Cu3NbTeSe3 [R3m] by DFT (r2SCAN) -> high-frequency dielectric constant 7.46, lowest zone-center optical phonon frequency 73 cm-1, frequency of the highest optical mode at the Γ point (LO–TO splitting included) 317 cm-1, dielectric factor 1/ε∞ − 1/ε0 in the Fröhlich coupling 0.0050
NaZr$_{2}$AsTe$_{2}$ [#166] by r2SCAN+rVV10 -> magnetization M 0.00 Bohr magnetons per atom